{"formula": "CuSbTe", "sg": "C2/c", "xc": "r2SCAN", "calculated density [g/cm3]": 6.759, "nearest-neighbor distance averaged over all atoms [Å]": 2.599, "β (conventional cell) [°]": 107.6, "Cu-site bond length averaged over the 6 nearest neighbours [Å]": 2.796}
{"formula": "CdSc2S4", "sg": "P-42m", "xc": "r2SCAN", "calculated density [g/cm3]": 2.961, "nearest-neighbor distance averaged over all atoms [Å]": 2.464, "lattice parameter a [Å]": 5.707, "cell parameter along the c axis [Å]": 5.692, "Sc-site bond length averaged over the 4 nearest neighbours [Å]": 2.451}
{"formula": "Cs3AgAuI", "sg": "I4/mmm", "xc": "r2SCAN", "calculated density [g/cm3]": 5.214, "nearest-neighbor distance averaged over all atoms [Å]": 3.830, "lattice parameter a [Å]": 6.310, "cell parameter along the c axis [Å]": 26.57, "mean Au–neighbor distance (14 nearest neighbors) [Å]": 4.081, "mean Ag–neighbor distance (14 nearest neighbors) [Å]": 4.081}
{"formula": "NbSi4C5", "sg": "I-4", "xc": "r2SCAN", "calculated density [g/cm3]": 3.959, "nearest-neighbor distance averaged over all atoms [Å]": 1.913, "lattice parameter a [Å]": 7.033, "cell parameter along the c axis [Å]": 4.499, "Nb-site bond length averaged over the 4 nearest neighbours [Å]": 2.083}
{"formula": "AuSbAs", "sg": "P3m1", "xc": "r2SCAN", "calculated density [g/cm3]": 9.901, "nearest-neighbor distance averaged over all atoms [Å]": 2.754, "lattice parameter a [Å]": 3.947, "cell parameter along the c axis [Å]": 4.893, "Au-site bond length averaged over the 6 nearest neighbours [Å]": 2.771}
{"formula": "K2Au2ICl3", "sg": "Cm", "xc": "PBEsol", "calculated density [g/cm3]": 3.986, "nearest-neighbor distance averaged over all atoms [Å]": 2.510, "lattice parameter a [Å]": 13.64, "unit-cell edge length b [Å]": 5.370, "cell parameter along the c axis [Å]": 8.051, "β (conventional cell) [°]": 94.64}
{"formula": "Mg4IrPtIn2", "sg": "P-6m2", "xc": "r2SCAN", "calculated density [g/cm3]": 7.637, "nearest-neighbor distance averaged over all atoms [Å]": 2.707, "lattice parameter a [Å]": 4.624, "cell parameter along the c axis [Å]": 8.386, "In-site bond length averaged over the 3 nearest neighbours [Å]": 2.670}
{"formula": "Li2PbGeTeS2Se", "sg": "Cm", "xc": "HSE06", "calculated density [g/cm3]": 4.939, "nearest-neighbor distance averaged over all atoms [Å]": 2.449, "lattice parameter a [Å]": 8.225, "unit-cell edge length b [Å]": 9.318, "cell parameter along the c axis [Å]": 6.338, "β (conventional cell) [°]": 128.6}
{"formula": "Ca3GaO", "sg": "Pm-3m", "xc": "r2SCAN", "calculated density [g/cm3]": 3.124, "nearest-neighbor distance averaged over all atoms [Å]": 2.590, "lattice parameter a [Å]": 4.784, "Ga-site bond length averaged over the 12 nearest neighbours [Å]": 3.383}
{"formula": "NaAlTe2", "sg": "R-3m", "xc": "r2SCAN", "calculated density [g/cm3]": 4.668, "nearest-neighbor distance averaged over all atoms [Å]": 2.924, "lattice parameter a [Å]": 4.086, "cell parameter along the c axis [Å]": 22.52, "Te-site bond length averaged over the 3 nearest neighbours [Å]": 2.823}
{"formula": "BaAl2Te4", "sg": "I422", "xc": "r2SCAN", "calculated density [g/cm3]": 4.613, "nearest-neighbor distance averaged over all atoms [Å]": 2.779, "lattice parameter a [Å]": 8.665, "cell parameter along the c axis [Å]": 6.728, "Ba-site bond length averaged over the 8 nearest neighbours [Å]": 3.645}
{"formula": "PbIn4P4Se", "sg": "R3m", "xc": "HSE06", "calculated density [g/cm3]": 5.164, "nearest-neighbor distance averaged over all atoms [Å]": 2.603, "lattice parameter a [Å]": 4.216, "cell parameter along the c axis [Å]": 54.49, "Pb-site bond length averaged over the 4 nearest neighbours [Å]": 2.909}